Relaxed structures from a DFT study of these cases:
- HfCl4 adsorbed on a full inhibitor layer of (dimethylamino)dimethyl(3,3,3-trifluoropropyl)silane (bound by SiMe2(C2H4CF3)(NMe2) → SiC6H13NF3* + CH3*; 1.3 per nm²) on bare W(110)
- the reaction HfCl4 → HfCl3* + Cl* at a full inhibitor layer of (dimethylamino)dimethyl(3,3,3-trifluoropropyl)silane (bound by SiMe2(C2H4CF3)(NMe2) → SiC6H13NF3* + CH3*; 1.3 per nm²) on bare W(110)
- HfCl4 adsorbed on a full inhibitor layer of (dimethylamino)dimethyl(3,3,3-trifluoropropyl)silane (bound by SiMe2(C2H4CF3)(NMe2) → SiC6H13NF3* + CH3*; 1.3 per nm²), less one molecule per cell, on bare W(110)
- the reaction HfCl4 → HfCl3* + Cl* at a full inhibitor layer of (dimethylamino)dimethyl(3,3,3-trifluoropropyl)silane (bound by SiMe2(C2H4CF3)(NMe2) → SiC6H13NF3* + CH3*; 1.3 per nm²), less one molecule per cell, on bare W(110)

They can include metastable forms and reference structures, such as a clean host or a free molecule. Learned potentials proposed many of the starting structures, and made any amorphous part.

A slab (C14Cl4F6H32HfN2Si2W84), relaxed in r2SCAN+rVV10 with the first 42 atoms held:
145
Lattice="12.9382 0 0 -5.9863 11.47 0 0 0 27.5" pbc="T T F"
W 3.862 0.273 6
W 11.586 0.819 6
W 6.373 1.365 6
W 1.159 1.912 6
W 8.883 2.458 6
W 3.669 3.004 6
W -1.545 3.55 6
W 6.179 4.096 6
W 0.965 4.643 6
W 8.69 5.189 6
W 3.476 5.735 6
W -1.738 6.281 6
W 5.986 6.827 6
W 0.772 7.374 6
W 8.497 7.92 6
W 3.283 8.466 6
W -1.931 9.012 6
W 5.793 9.558 6
W 0.579 10.104 6
W -4.635 10.651 6
W 3.09 11.197 6
W 0 0 8.235
W 7.724 0.546 8.235
W 2.51 1.092 8.235
W 10.235 1.639 8.235
W 5.021 2.185 8.235
W -0.193 2.731 8.235
W 7.531 3.277 8.235
W 2.317 3.823 8.235
W 10.042 4.37 8.235
W 4.828 4.916 8.235
W -0.386 5.462 8.235
W 7.338 6.008 8.235
W 2.124 6.554 8.235
W -3.09 7.101 8.235
W 4.635 7.647 8.235
W -0.579 8.193 8.235
W 7.145 8.739 8.235
W 1.931 9.285 8.235
W -3.283 9.832 8.235
W 4.441 10.378 8.235
W -0.772 10.924 8.235
W 3.492 5.717 10.446
W 3.865 0.248 10.487
W 11.58 0.818 10.463
W 6.375 1.374 10.48
W 1.153 1.918 10.469
W 8.885 2.46 10.464
W 3.662 2.994 10.469
W -1.541 3.547 10.454
W 6.186 4.097 10.463
W 0.971 4.657 10.463
W 8.675 5.174 10.48
W -1.735 6.292 10.483
W 5.996 6.836 10.479
W 0.773 7.392 10.49
W 8.508 7.925 10.471
W 3.288 8.458 10.485
W -1.933 9.016 10.477
W 5.803 9.563 10.477
W 0.564 10.083 10.496
W -4.626 10.661 10.479
W 3.073 11.194 10.459
W 7.74 0.511 12.59
W 10.245 1.584 12.632
W 5.025 2.165 12.582
W -0.231 2.779 12.597
W 4.826 4.911 12.587
W -0.425 5.447 12.619
W 2.151 6.526 12.644
W -3.11 7.081 12.593
W 7.113 8.788 12.638
W 4.458 10.337 12.615
W -0.005 0.067 12.674
W 2.464 1.11 12.7
W 2.332 3.845 12.672
W 9.989 4.383 12.662
W 7.317 5.987 12.667
W 4.632 7.614 12.659
W 1.938 9.279 12.731
W -3.282 9.851 12.723
W -0.802 10.91 12.669
W 7.53 3.252 12.764
W -0.576 8.191 12.777
C 11.934 1.532 14.32
C 5.412 8.944 14.345
H 2.346 10.164 14.637
H 12.389 0.58 14.713
H 10.866 1.464 14.677
H 4.902 9.877 14.715
Si 1.505 7.61 14.842
H 4.866 8.095 14.829
Cl 2.319 2.616 14.924
Si 8.648 4.415 14.913
H -0.47 5.576 14.923
H 7.083 6.49 14.948
H 6.396 8.97 14.852
H -0.558 2.309 14.966
N 7.352 3.081 15.006
N -0.319 7.71 15.064
Cl -3.881 9.144 15.145
H 8.728 1.486 15.243
H 5.725 4.418 15.244
Hf 2.65 0.064 15.307
H 7.014 1.028 15.298
H 5.295 2.695 15.297
H -1.969 6.435 15.372
C 2.143 9.337 15.375
C -0.885 6.43 15.5
C 7.745 1.792 15.599
C 6.048 3.436 15.592
C 7.78 5.944 15.617
H 4.077 6.103 15.729
H -0.539 9.706 15.685
H 8.529 6.676 15.919
H 3.113 9.185 15.852
H -2.029 4.298 15.955
H 1.663 5.503 16.146
C -0.727 8.71 16.065
H 1.47 9.809 16.09
H 10.026 2.831 16.216
C 9.929 3.918 16.244
C 2.035 6.515 16.329
H -1.788 8.612 16.275
H 7.183 5.682 16.496
H -0.641 6.221 16.549
Cl 4.569 0.417 16.638
C 3.527 6.45 16.612
H 7.751 1.844 16.695
H 6.098 3.434 16.687
Cl 0.84 0.221 16.85
H 3.934 7.424 16.9
H -0.185 8.569 17.009
H 1.514 6.898 17.216
F 3.552 4.231 17.445
C 9.603 4.357 17.67
C 3.865 5.509 17.737
H 9.56 5.444 17.765
H 8.642 3.964 18.012
F 5.195 5.53 18.008
F -1.067 4.368 18.353
C 10.644 3.88 18.65
F 10.751 2.537 18.659
F 3.233 5.821 18.881
F 10.361 4.264 19.907

A slab (C14F6H32N2Si2W84), relaxed in r2SCAN+rVV10 with the first 42 atoms held:
140
Lattice="12.9382 0 0 -5.9863 11.47 0 0 0 27.5" pbc="T T F"
W 3.862 0.273 6
W 11.586 0.819 6
W 6.373 1.365 6
W 1.159 1.912 6
W 8.883 2.458 6
W 3.669 3.004 6
W -1.545 3.55 6
W 6.179 4.096 6
W 0.965 4.643 6
W 8.69 5.189 6
W 3.476 5.735 6
W -1.738 6.281 6
W 5.986 6.827 6
W 0.772 7.374 6
W 8.497 7.92 6
W 3.283 8.466 6
W -1.931 9.012 6
W 5.793 9.558 6
W 0.579 10.104 6
W -4.635 10.651 6
W 3.09 11.197 6
W 0 0 8.235
W 7.724 0.546 8.235
W 2.51 1.092 8.235
W 10.235 1.639 8.235
W 5.021 2.185 8.235
W -0.193 2.731 8.235
W 7.531 3.277 8.235
W 2.317 3.823 8.235
W 10.042 4.37 8.235
W 4.828 4.916 8.235
W -0.386 5.462 8.235
W 7.338 6.008 8.235
W 2.124 6.554 8.235
W -3.09 7.101 8.235
W 4.635 7.647 8.235
W -0.579 8.193 8.235
W 7.145 8.739 8.235
W 1.931 9.285 8.235
W -3.283 9.832 8.235
W 4.441 10.378 8.235
W -0.772 10.924 8.235
W -1.543 3.553 10.447
W 3.869 0.271 10.463
W 11.583 0.824 10.482
W 6.381 1.38 10.474
W 1.157 1.913 10.475
W 8.891 2.459 10.477
W 3.665 2.997 10.468
W 6.184 4.101 10.473
W 0.96 4.649 10.47
W 8.678 5.173 10.49
W 3.48 5.741 10.471
W -1.732 6.295 10.48
W 5.994 6.832 10.481
W 0.782 7.382 10.484
W 8.505 7.914 10.467
W 3.296 8.466 10.476
W -1.932 9.014 10.476
W 5.797 9.562 10.467
W 0.565 10.093 10.476
W -4.629 10.657 10.481
W 3.08 11.195 10.459
W 7.732 0.492 12.601
W 10.235 1.609 12.617
W 4.982 2.188 12.606
W 2.337 3.873 12.6
W 4.825 4.924 12.611
W -0.393 5.456 12.599
W -3.099 7.098 12.61
W 4.645 7.636 12.642
W 7.153 8.795 12.644
W -3.306 9.835 12.623
W -0.793 10.94 12.612
W 0.016 0.044 12.658
W 2.497 1.122 12.676
W -0.185 2.761 12.668
W 10.049 4.362 12.662
W 7.318 5.989 12.685
W 2.122 6.576 12.7
W 1.943 9.267 12.664
W 4.473 10.385 12.652
W 7.521 3.246 12.772
W -0.598 8.201 12.79
C 0.767 1.296 14.378
C 5.42 8.921 14.354
H 6.48 8.978 14.73
H 4.962 9.876 14.733
H 1.831 1.348 14.751
H 0.313 2.252 14.76
Si 8.572 4.538 14.839
H 6.921 6.577 14.871
Si 1.34 8.122 14.916
H 4.943 8.115 14.946
H 0.291 0.495 14.981
N 7.399 3.103 15.03
H 1.668 5.564 15.132
N -0.505 8.223 15.071
H 8.938 1.657 15.249
H 7.283 1.03 15.32
H 5.647 4.265 15.287
H -0.815 6.156 15.345
H -0.509 10.338 15.256
H 5.406 2.517 15.411
C 7.627 6.039 15.537
H -2.261 7.155 15.51
H -2.074 9.552 15.53
C 7.934 1.867 15.616
H 3.971 6.285 15.605
C 6.091 3.341 15.658
C -1.188 7.105 15.732
C -0.997 9.464 15.698
C 1.816 6.451 15.767
H -2.135 4.775 15.9
H 8.345 6.792 15.87
H 1.679 10.384 15.985
H 10.22 3.154 16.06
C 9.917 4.198 16.156
C 2.01 9.367 16.184
H 3.101 9.375 16.154
H 7.014 5.724 16.389
C 3.208 6.386 16.385
H 1.07 6.353 16.565
H 7.95 1.92 16.713
H 6.185 3.396 16.749
F 3.193 4.028 16.652
H -1.045 7.139 16.82
H -0.796 9.457 16.777
H 3.445 7.268 16.984
H 1.696 9.082 17.196
C 3.368 5.201 17.297
C 9.497 4.501 17.593
H 9.274 5.561 17.737
F 4.612 5.167 17.837
H 8.608 3.94 17.893
F -1.217 4.841 18.332
F 2.501 5.216 18.326
F 10.9 2.845 18.544
C 10.582 4.155 18.577
F 10.219 4.439 19.844

A slab (C14Cl4F6H32HfN2Si2W84), relaxed in r2SCAN+rVV10 with the first 42 atoms held:
145
Lattice="12.9382 0 0 -5.9863 11.47 0 0 0 27.5" pbc="T T F"
W 3.862 0.273 6
W 11.586 0.819 6
W 6.373 1.365 6
W 1.159 1.912 6
W 8.883 2.458 6
W 3.669 3.004 6
W -1.545 3.55 6
W 6.179 4.096 6
W 0.965 4.643 6
W 8.69 5.189 6
W 3.476 5.735 6
W -1.738 6.281 6
W 5.986 6.827 6
W 0.772 7.374 6
W 8.497 7.92 6
W 3.283 8.466 6
W -1.931 9.012 6
W 5.793 9.558 6
W 0.579 10.104 6
W -4.635 10.651 6
W 3.09 11.197 6
W 0 0 8.235
W 7.724 0.546 8.235
W 2.51 1.092 8.235
W 10.235 1.639 8.235
W 5.021 2.185 8.235
W -0.193 2.731 8.235
W 7.531 3.277 8.235
W 2.317 3.823 8.235
W 10.042 4.37 8.235
W 4.828 4.916 8.235
W -0.386 5.462 8.235
W 7.338 6.008 8.235
W 2.124 6.554 8.235
W -3.09 7.101 8.235
W 4.635 7.647 8.235
W -0.579 8.193 8.235
W 7.145 8.739 8.235
W 1.931 9.285 8.235
W -3.283 9.832 8.235
W 4.441 10.378 8.235
W -0.772 10.924 8.235
W 3.868 0.26 10.476
W 11.577 0.816 10.465
W 6.379 1.378 10.49
W 1.152 1.917 10.46
W 8.89 2.461 10.476
W 3.663 3.002 10.464
W -1.54 3.545 10.454
W 6.185 4.096 10.463
W 0.971 4.654 10.466
W 8.68 5.177 10.483
W 3.487 5.719 10.452
W -1.727 6.278 10.466
W 5.993 6.839 10.484
W 0.774 7.39 10.487
W 8.51 7.921 10.476
W 3.29 8.454 10.487
W -1.937 9.008 10.489
W 5.791 9.559 10.461
W 0.571 10.086 10.49
W -4.636 10.65 10.472
W 3.071 11.197 10.46
W -0.007 0.046 12.647
W 7.747 0.517 12.6
W 2.445 1.125 12.648
W 10.26 1.581 12.645
W 5.034 2.148 12.611
W -0.229 2.771 12.599
W 4.82 4.898 12.597
W -0.429 5.453 12.612
W 7.282 5.938 12.632
W -3.122 7.082 12.631
W 4.476 10.33 12.609
W 2.335 3.843 12.667
W 9.973 4.4 12.678
W 2.147 6.525 12.656
W 4.642 7.608 12.672
W 7.109 8.781 12.678
W 1.931 9.282 12.72
W -3.246 9.909 12.699
W -0.798 10.922 12.702
W 7.538 3.25 12.794
W -0.575 8.188 12.764
C 12.036 1.485 14.346
C 5.37 8.958 14.377
Cl -4.049 8.446 14.497
H 12.545 0.551 14.726
H 10.988 1.389 14.729
H 4.814 9.893 14.687
H 2.307 10.176 14.672
Si 1.426 7.661 14.84
H 4.792 8.109 14.824
Cl 2.406 2.455 14.938
H -0.452 2.29 14.956
N 7.445 3.033 15.022
Si 8.779 4.33 15.005
H -0.487 5.6 14.951
H 6.295 9.018 14.971
Hf 3.479 0.203 15.127
N -0.408 7.734 15.056
H 7.105 0.965 15.224
H 8.821 1.433 15.19
H 5.386 2.707 15.336
H 5.869 4.41 15.347
H 7.187 6.321 15.301
H -2.016 6.402 15.374
C 2.066 9.369 15.414
C -0.936 6.443 15.514
C 7.834 1.717 15.556
C 6.165 3.408 15.652
H 4.011 6.137 15.684
H -0.596 9.732 15.651
H -1.87 4.122 15.923
C 7.938 5.777 15.891
H 3.011 9.204 15.936
C -0.904 8.749 15.995
H 1.598 5.514 16.096
H -1.995 8.709 16.052
H 1.366 9.855 16.096
H 10.184 2.66 16.198
H 8.687 6.506 16.202
C 10.101 3.745 16.262
C 1.967 6.523 16.296
Cl -4.296 10.885 16.497
H -0.692 6.266 16.568
C 3.459 6.46 16.576
H 7.835 1.719 16.653
H 6.235 3.354 16.744
H 7.428 5.426 16.792
Cl 5.029 0.51 16.92
H 3.861 7.428 16.887
H -0.509 8.592 17.007
H 1.446 6.89 17.19
F 3.519 4.218 17.341
C 9.882 4.139 17.72
C 3.808 5.492 17.674
H 9.815 5.222 17.85
F 5.134 5.53 17.952
H 8.963 3.709 18.128
F -0.742 4.211 18.217
F 11.168 2.332 18.554
C 11.014 3.67 18.597
F 3.163 5.756 18.824
F 10.825 4.009 19.885

A slab (C14Cl4F6H32HfN2Si2W84), relaxed in r2SCAN+rVV10 with the first 42 atoms held:
145
Lattice="12.9382 0 0 -5.9863 11.47 0 0 0 27.5" pbc="T T F"
W 3.862 0.273 6
W 11.586 0.819 6
W 6.373 1.365 6
W 1.159 1.912 6
W 8.883 2.458 6
W 3.669 3.004 6
W -1.545 3.55 6
W 6.179 4.096 6
W 0.965 4.643 6
W 8.69 5.189 6
W 3.476 5.735 6
W -1.738 6.281 6
W 5.986 6.827 6
W 0.772 7.374 6
W 8.497 7.92 6
W 3.283 8.466 6
W -1.931 9.012 6
W 5.793 9.558 6
W 0.579 10.104 6
W -4.635 10.651 6
W 3.09 11.197 6
W 0 0 8.235
W 7.724 0.546 8.235
W 2.51 1.092 8.235
W 10.235 1.639 8.235
W 5.021 2.185 8.235
W -0.193 2.731 8.235
W 7.531 3.277 8.235
W 2.317 3.823 8.235
W 10.042 4.37 8.235
W 4.828 4.916 8.235
W -0.386 5.462 8.235
W 7.338 6.008 8.235
W 2.124 6.554 8.235
W -3.09 7.101 8.235
W 4.635 7.647 8.235
W -0.579 8.193 8.235
W 7.145 8.739 8.235
W 1.931 9.285 8.235
W -3.283 9.832 8.235
W 4.441 10.378 8.235
W -0.772 10.924 8.235
W 3.868 0.26 10.476
W 11.578 0.816 10.465
W 6.379 1.378 10.49
W 1.152 1.917 10.46
W 8.89 2.461 10.476
W 3.664 3.002 10.464
W -1.539 3.545 10.455
W 6.186 4.096 10.463
W 0.971 4.655 10.466
W 8.68 5.177 10.484
W 3.487 5.719 10.452
W -1.727 6.278 10.466
W 5.992 6.84 10.483
W 0.774 7.39 10.487
W 8.51 7.921 10.476
W 3.289 8.455 10.486
W -1.937 9.008 10.489
W 5.791 9.559 10.46
W 0.571 10.086 10.49
W -4.636 10.65 10.472
W 3.071 11.197 10.459
W -0.007 0.046 12.646
W 7.747 0.518 12.6
W 2.445 1.124 12.648
W 10.259 1.58 12.644
W 5.035 2.148 12.612
W -0.229 2.772 12.598
W 4.82 4.898 12.597
W -0.428 5.454 12.611
W 7.282 5.938 12.63
W -3.124 7.081 12.632
W 4.475 10.33 12.609
W 2.335 3.842 12.668
W 9.974 4.4 12.679
W 2.145 6.526 12.657
W 4.643 7.609 12.67
W 7.108 8.781 12.677
W 1.931 9.283 12.718
W -3.248 9.909 12.698
W -0.799 10.922 12.702
W 7.538 3.25 12.797
W -0.575 8.189 12.764
C 12.037 1.485 14.344
C 5.37 8.956 14.377
Cl -4.05 8.447 14.496
H 12.55 0.554 14.725
H 10.99 1.387 14.728
H 4.815 9.892 14.686
H 2.307 10.176 14.681
Si 1.426 7.66 14.842
H 4.794 8.108 14.828
Cl 2.402 2.452 14.939
H -0.452 2.292 14.952
N 7.446 3.035 15.023
Si 8.782 4.331 15.007
H -0.509 5.615 14.964
H 6.297 9.019 14.968
Hf 3.484 0.204 15.128
N -0.409 7.748 15.055
H 7.105 0.968 15.242
H 8.821 1.434 15.196
H 5.388 2.711 15.342
H 5.872 4.414 15.345
H 7.19 6.323 15.32
H -2.029 6.433 15.383
C 2.076 9.364 15.419
C -0.949 6.465 15.522
C 7.836 1.722 15.564
H -0.564 9.751 15.643
C 6.168 3.413 15.654
H 3.991 6.101 15.678
H -1.874 4.159 15.941
C 7.946 5.776 15.901
H 3.028 9.191 15.925
H -1.989 8.757 16.029
C -0.896 8.776 15.985
H 1.575 5.515 16.111
H 1.387 9.843 16.116
H 10.221 2.665 16.163
H 8.696 6.505 16.212
C 10.106 3.744 16.261
C 1.958 6.521 16.3
Cl -4.296 10.889 16.493
H -0.707 6.293 16.578
C 3.451 6.443 16.569
H 7.844 1.732 16.661
H 6.238 3.364 16.746
H 7.444 5.419 16.803
Cl 5.023 0.522 16.929
H 3.869 7.41 16.863
H -0.52 8.613 17.004
H 1.448 6.9 17.196
F 3.482 4.213 17.371
C 9.866 4.086 17.729
C 3.797 5.487 17.68
H 9.758 5.16 17.891
F 5.127 5.508 17.94
H 8.964 3.608 18.12
F -0.765 4.238 18.241
F 11.225 2.305 18.502
C 11.013 3.633 18.594
F 3.17 5.783 18.832
F 10.805 3.914 19.893

A slab (C7Cl4F3H16HfNSiW84), relaxed in r2SCAN+rVV10 with the first 42 atoms held:
117
Lattice="12.9382 0 0 -5.9863 11.47 0 0 0 25" pbc="T T F"
W 3.862 0.273 6
W 11.586 0.819 6
W 6.373 1.365 6
W 1.159 1.912 6
W 8.883 2.458 6
W 3.669 3.004 6
W -1.545 3.55 6
W 6.179 4.096 6
W 0.965 4.643 6
W 8.69 5.189 6
W 3.476 5.735 6
W -1.738 6.281 6
W 5.986 6.827 6
W 0.772 7.374 6
W 8.497 7.92 6
W 3.283 8.466 6
W -1.931 9.012 6
W 5.793 9.558 6
W 0.579 10.104 6
W -4.635 10.651 6
W 3.09 11.197 6
W 0 0 8.235
W 7.724 0.546 8.235
W 2.51 1.092 8.235
W 10.235 1.639 8.235
W 5.021 2.185 8.235
W -0.193 2.731 8.235
W 7.531 3.277 8.235
W 2.317 3.823 8.235
W 10.042 4.37 8.235
W 4.828 4.916 8.235
W -0.386 5.462 8.235
W 7.338 6.008 8.235
W 2.124 6.554 8.235
W -3.09 7.101 8.235
W 4.635 7.647 8.235
W -0.579 8.193 8.235
W 7.145 8.739 8.235
W 1.931 9.285 8.235
W -3.283 9.832 8.235
W 4.441 10.378 8.235
W -0.772 10.924 8.235
W 3.873 0.275 10.474
W 11.596 0.831 10.48
W 6.367 1.363 10.473
W 1.16 1.904 10.48
W 8.903 2.453 10.475
W 3.661 2.992 10.471
W -1.543 3.537 10.452
W 6.168 4.113 10.459
W 0.963 4.649 10.477
W 8.675 5.185 10.462
W 3.479 5.743 10.473
W -1.727 6.293 10.483
W 5.991 6.832 10.466
W 0.782 7.382 10.487
W 8.494 7.904 10.484
W 3.287 8.458 10.467
W -1.932 9.01 10.474
W 5.799 9.564 10.467
W 0.568 10.1 10.476
W -4.624 10.657 10.48
W 3.09 11.206 10.482
W 7.734 0.492 12.644
W 7.449 3.327 12.554
W 2.34 3.848 12.594
W 10.091 4.341 12.64
W 4.814 4.959 12.581
W -0.374 5.439 12.61
W -3.073 7.067 12.618
W 4.651 7.664 12.619
W 7.162 8.756 12.617
W -3.285 9.817 12.621
W 4.46 10.363 12.599
W -0.769 10.924 12.615
W 2.505 1.106 12.675
W 10.215 1.676 12.737
W 4.992 2.164 12.681
W -0.187 2.735 12.675
W 2.131 6.564 12.73
W 1.954 9.278 12.658
W 6.938 11.455 12.652
W 7.355 6.018 12.786
W -0.585 8.196 12.794
C 0.759 1.269 14.365
H 2.086 5.619 14.679
H 1.816 1.286 14.753
H 0.311 2.201 14.796
H 0.265 0.438 14.915
Cl 6.313 2.906 14.876
Si 1.347 8.14 14.88
Cl 9.144 1.24 15.007
Hf 8.771 3.847 15.025
N -0.492 8.132 15.061
H -0.799 6.033 15.271
Cl 7.488 5.974 15.329
H -0.561 10.245 15.307
C 1.978 6.42 15.465
H 4.139 6.66 15.608
H -2.211 7.03 15.591
H -2.1 9.4 15.562
C -1.125 6.975 15.718
C -1.02 9.345 15.724
F 3.519 4.077 15.985
H 1.175 5.996 16.077
H 1.639 10.34 16.051
C 1.996 9.322 16.203
H 3.086 9.352 16.156
C 3.285 6.427 16.254
Cl 10.357 4.128 16.757
H -0.899 6.961 16.792
H -0.817 9.313 16.801
C 3.552 5.086 16.887
H 3.273 7.154 17.068
H 1.695 8.989 17.203
F 4.756 5.044 17.482
F 2.631 4.785 17.828

A slab (C7Cl4F3H16HfNSiW84), relaxed in r2SCAN+rVV10 with the first 42 atoms held:
117
Lattice="12.9382 0 0 -5.9863 11.47 0 0 0 25" pbc="T T F"
W 3.862 0.273 6
W 11.586 0.819 6
W 6.373 1.365 6
W 1.159 1.912 6
W 8.883 2.458 6
W 3.669 3.004 6
W -1.545 3.55 6
W 6.179 4.096 6
W 0.965 4.643 6
W 8.69 5.189 6
W 3.476 5.735 6
W -1.738 6.281 6
W 5.986 6.827 6
W 0.772 7.374 6
W 8.497 7.92 6
W 3.283 8.466 6
W -1.931 9.012 6
W 5.793 9.558 6
W 0.579 10.104 6
W -4.635 10.651 6
W 3.09 11.197 6
W 0 0 8.235
W 7.724 0.546 8.235
W 2.51 1.092 8.235
W 10.235 1.639 8.235
W 5.021 2.185 8.235
W -0.193 2.731 8.235
W 7.531 3.277 8.235
W 2.317 3.823 8.235
W 10.042 4.37 8.235
W 4.828 4.916 8.235
W -0.386 5.462 8.235
W 7.338 6.008 8.235
W 2.124 6.554 8.235
W -3.09 7.101 8.235
W 4.635 7.647 8.235
W -0.579 8.193 8.235
W 7.145 8.739 8.235
W 1.931 9.285 8.235
W -3.283 9.832 8.235
W 4.441 10.378 8.235
W -0.772 10.924 8.235
W 3.866 0.269 10.462
W 11.594 0.828 10.479
W 6.371 1.37 10.464
W 1.155 1.911 10.469
W 8.897 2.461 10.476
W 3.666 3.004 10.469
W -1.559 3.541 10.481
W 6.167 4.11 10.462
W 0.961 4.651 10.478
W 8.686 5.181 10.483
W 3.465 5.744 10.465
W -1.73 6.281 10.489
W 5.988 6.822 10.474
W 0.777 7.385 10.486
W 8.5 7.914 10.464
W 3.285 8.458 10.47
W -1.93 9.011 10.472
W 5.797 9.56 10.457
W 0.567 10.096 10.471
W -4.629 10.657 10.478
W 3.093 11.205 10.468
W 7.697 0.572 12.647
W 4.969 2.14 12.62
W 7.486 3.279 12.638
W 2.369 3.852 12.599
W 4.833 4.899 12.64
W -0.376 5.441 12.6
W -3.094 7.095 12.606
W 4.636 7.67 12.609
W 7.152 8.748 12.622
W 1.945 9.302 12.64
W -3.29 9.809 12.625
W 4.448 10.354 12.612
W -0.793 10.93 12.61
W 6.964 11.441 12.632
W 2.504 1.093 12.668
W 10.26 1.599 12.714
W -0.132 2.728 12.652
W 7.367 6.071 12.655
W 2.133 6.562 12.739
W 10.034 4.345 12.753
W -0.59 8.196 12.79
C 0.782 1.255 14.35
Cl 6.55 4.744 14.605
H 0.317 2.209 14.731
H 2.064 5.63 14.664
H 1.831 1.297 14.753
H 0.296 0.451 14.938
Si 1.382 8.186 14.873
Hf 8.587 2.461 15.037
N -0.455 8.234 15.061
H -0.44 10.359 15.237
Cl 10.512 1.034 15.286
H -0.826 6.166 15.336
Cl 9.902 4.484 15.36
C 1.968 6.441 15.446
H -2.012 9.579 15.531
H 4.128 6.612 15.622
H -2.206 7.22 15.636
C -0.933 9.489 15.684
C -1.122 7.125 15.761
F 3.457 4.047 16.021
H 1.145 6.037 16.044
H 3.168 9.318 16.149
H 1.761 10.367 16.055
C 2.078 9.335 16.201
C 3.261 6.408 16.257
Cl 7.014 1.682 16.616
H -0.887 7.14 16.834
H -0.718 9.492 16.759
C 3.48 5.067 16.908
H 3.258 7.142 17.064
H 1.768 9.014 17.203
F 4.663 5.011 17.543
F 2.523 4.795 17.824

A slab (C7Cl4F3H16HfNSiW84), relaxed in r2SCAN+rVV10 with the first 42 atoms held:
117
Lattice="12.9382 0 0 -5.9863 11.47 0 0 0 25" pbc="T T F"
W 3.862 0.273 6
W 11.586 0.819 6
W 6.373 1.365 6
W 1.159 1.912 6
W 8.883 2.458 6
W 3.669 3.004 6
W -1.545 3.55 6
W 6.179 4.096 6
W 0.965 4.643 6
W 8.69 5.189 6
W 3.476 5.735 6
W -1.738 6.281 6
W 5.986 6.827 6
W 0.772 7.374 6
W 8.497 7.92 6
W 3.283 8.466 6
W -1.931 9.012 6
W 5.793 9.558 6
W 0.579 10.104 6
W -4.635 10.651 6
W 3.09 11.197 6
W 0 0 8.235
W 7.724 0.546 8.235
W 2.51 1.092 8.235
W 10.235 1.639 8.235
W 5.021 2.185 8.235
W -0.193 2.731 8.235
W 7.531 3.277 8.235
W 2.317 3.823 8.235
W 10.042 4.37 8.235
W 4.828 4.916 8.235
W -0.386 5.462 8.235
W 7.338 6.008 8.235
W 2.124 6.554 8.235
W -3.09 7.101 8.235
W 4.635 7.647 8.235
W -0.579 8.193 8.235
W 7.145 8.739 8.235
W 1.931 9.285 8.235
W -3.283 9.832 8.235
W 4.441 10.378 8.235
W -0.772 10.924 8.235
W 3.866 0.269 10.466
W 11.594 0.829 10.483
W 6.37 1.367 10.464
W 1.162 1.903 10.478
W 8.895 2.463 10.472
W 3.668 2.997 10.47
W -1.542 3.531 10.45
W 6.176 4.117 10.469
W 0.968 4.653 10.475
W 8.673 5.184 10.465
W 3.481 5.747 10.475
W -1.724 6.293 10.482
W 5.989 6.828 10.472
W 0.783 7.383 10.487
W 8.492 7.899 10.485
W 3.287 8.461 10.465
W -1.935 9.007 10.474
W 5.797 9.563 10.466
W 0.562 10.096 10.466
W -4.628 10.652 10.479
W 3.095 11.216 10.483
W 7.694 0.513 12.6
W 4.98 2.18 12.624
W 7.49 3.293 12.607
W 2.339 3.855 12.595
W 10.104 4.341 12.617
W 4.814 4.949 12.608
W -0.368 5.444 12.617
W -3.069 7.067 12.625
W 4.646 7.671 12.613
W 7.155 8.748 12.618
W 1.953 9.293 12.642
W -3.29 9.81 12.623
W 4.454 10.376 12.613
W -0.796 10.918 12.606
W 2.499 1.1 12.672
W -0.164 2.739 12.662
W 2.133 6.569 12.731
W 6.943 11.447 12.65
W 10.227 1.655 12.78
W 7.359 5.985 12.795
W -0.584 8.199 12.794
C 0.744 1.266 14.359
H 2.181 5.705 14.713
H 1.792 1.278 14.766
H 0.288 2.197 14.784
H 0.234 0.435 14.9
Si 1.375 8.216 14.879
Cl 6.86 2.55 15
Hf 9.005 3.887 15.097
N -0.46 8.213 15.058
H -0.53 10.333 15.245
Cl 10.036 1.554 15.288
Cl 7.443 5.875 15.307
H -0.756 6.125 15.327
C 2.041 6.514 15.487
H -2.067 9.489 15.536
F 4.247 4.506 15.648
H -2.172 7.124 15.624
C -1.086 7.075 15.749
H 4.141 7.093 15.675
C -0.986 9.442 15.69
H 1.685 10.45 15.983
H 1.266 6.065 16.116
H 3.114 9.446 16.146
C 2.023 9.432 16.177
C 3.35 6.621 16.268
C 3.876 5.278 16.704
H -0.859 7.094 16.822
H -0.773 9.444 16.765
Cl 10.328 4.562 16.944
H 3.219 7.212 17.177
H 1.703 9.14 17.185
F 2.957 4.567 17.387
F 4.953 5.4 17.496
